Simulation summary

DFT-PBEsol run on rhombohedral elemental bismuth(0001) (space group R-3m), 7.7 Å film (remark: doubtful: it includes the strain energy of another functional's geometry) finished: surface energy = 0.27 J/m² [observed: Bi (phase not stated): mean surface energy = 0.501 J/m² (509 to 518 K)]
TPSS run on rutile GeO2 (space group P42/mnm), (100) surface, 4.4 Å film finished: ionization potential = 8.65 eV
SCAN run on In2GaTe3 (space group P-3m1), neutral antisite tellurium on the indium sublattice, 24-atom cell finished: density of states within about 0.4 eV of the Fermi level = 0.420 states/eV per atom
DFT-PBE run on Cd5S2Se2Te (space group I-4m2), (100) surface, 8.6 Å film finished: calculated band gap = 1.30 eV
DFT (r2SCAN) run on cesium sodium indium chloride(110) (space group Fm-3m), 14.8 Å film finished: surface energy = 0.24 J/m²
PET-MAD-S 1.6 (machine-learned potential) run on Hf2ZrN2 (space group P2/m) finished: bulk modulus = 174 GPa
DFT-PBE run on orthorhombic tungsten monophosphide(001), 9.3 Å film (remark: doubtful: it includes the strain energy of another functional's geometry) finished: surface energy = 2.17 J/m²
r2SCAN+rVV10 run on orthorhombic tridymite (silicon(IV) oxide) (space group C2221), (110) surface plane, 13.1 Å film (remark: doubtful: it includes the strain energy of another functional's geometry) finished: surface energy = 2.04 J/m² [observed: SiO2 (amorphous): mean surface energy = 0.259 J/m² (296 K, surface in air, HF solution calorimetry)]
DFT (r2SCAN) run on Ni2RuAl3 (space group P-3m1) (remark: doubtful: it includes the strain energy of another functional's geometry) finished: energy of mixing from RuAl and NiAl in the Pm-3m structure = 0.035 meV/atom
HSE06@PBE run on Ga2AlP3(100) (space group I-4m2), 5.8 Å film finished: calculated band gap = 1.08 eV
PBEsol+D3(BJ) run on KNa3In4Te8 (space group P422) (remark: doubtful: it includes the strain energy of another functional's geometry) finished: energy of mixing from KInTe2 and NaInTe2 in the I4/mcm structure = 3.092 meV/atom
HSE06@PBE run on SnSi5 (space group Cm), C substituting for Sn, 1 in 5 finished: calculated widest gap near the Fermi level = 0.911 eV, calculated gap between filled and empty levels = 0.911 eV
DFT (LDA) run on Mg2AgAu (space group P4/mmm) finished: volume = 16.8 Å³ per atom
DFT-PBE run on MoSi2-type Ti2Zn(001) (space group I4/mmm), 21.4 Å film finished: density of states within about 0.2 eV of the Fermi level = 1.191 states/eV per atom
DFT-PBEsol run on YSc2AlN4 (space group Pmm2) (remark: doubtful: the gap is so narrow that the bands may be inverted) finished: hole mass (harmonic mean over directions) = 0.282 m_e
PBE+D3(BJ) run on wurtzite zinc monoselenide(11-20), 8.0 Å film (remark: doubtful: it includes the strain energy of another functional's geometry) finished: surface energy = 0.50 J/m² [observed: ZnSe (F-43m): surface energy = 0.6 J/m² ((110) face, fracture energy, fracture experiments)]
HSE06@PBE run on ordered Mg0.5Hg0.5Se0.5Te0.5(11-20) (space group R3m), 4.4 Å film finished: calculated band gap = 2.82 eV
PBE+D3(BJ) run on Mg2ZnSi3N6 (space group Cm) finished: mean electron mass = 0.27 electron masses
r2SCAN+D3(BJ) run on ordered W0.75Mo0.25S2 (space group Pmm2), iron atom occupying a tungsten lattice site (site 2 of 3), 1 in 6 finished: substitution energy = 3.06 eV
DFT (LDA) run on ordered Sr0.5Ca1.5Pd2In (space group P1) finished: energy of formation = -0.75 eV per atom
BLYP run on MgRuN2 (space group R3m) (remark: doubtful) finished: density of states within about 0.2 eV of the Fermi level = 0.525 states/eV per atom
MEAM (force field) run on aluminium nitride(110) (space group Fm-3m), 10.0 Å film finished: surface energy = 2.70 J/m²
HSE06@PBE run on ordered Ga0.8Al0.2As(100) (space group Imm2), 8.1 Å film finished: calculated smallest direct gap = 1.689 eV [observed: Ga0.8Al0.2As (alloy, F-43m): band gap = 1.76 eV (film, low temperature, -400 mV bias, photocurrent onset)]
DFT-PBEsol run on La2Si3N4O3(100) (space group P-421m), 11.7 Å film finished: ionization potential = 4.08 eV
DFT (LDA) run on GeBi2Te4 (space group R-3m), free-standing 2D crystal, 2 layers finished: ionization potential = 5.05 eV
PET-OMat-S (machine-learned potential) run on SnPb3TeSe3 (space group Cm), bismuth atom occupying a tellurium lattice site, 1 in 4 finished: substitution energy = 1.23 eV
DFT-PBEsol run on GeSi2 (space group P-3m1), neutral silicon interstitial, 24-atom cell, Si-rich finished: defect formation energy = 3.03 eV
DFT-PBE run on FeB-type YNi(001) (space group Pnma), 13.5 Å film finished: work function = 3.09 eV
DFT-PBEsol run on LaAl2Ge2 (space group P-3m1) finished: density of states within about 0.2 eV of the Fermi level = 0.374 states/eV per atom
B3LYP run on SnGe2Si3N8 (space group Pm), In substituting for Si (site 3 of 3), 11.1% In finished: calculated widest gap near the Fermi level = 2.720 eV, largest spin moment on one atom = 0.385 μB
PW91 run on B2 iron rhodium finished: net moment = 2.09 μB per atom [observed: saturation moment per atom = 1.85 μB (CsCl-type, polycrystal, 52.0 at.% Rh; high-temperature ferromagnetic phase, extrapolated to 0 K, magnetization)]
SevenNet-l3i5+D3(BJ) (machine-learned potential) run on ordered In0.5Ga0.5P0.5As0.5(11-20) (space group R3m), 4.1 Å film finished: surface energy = 0.69 J/m²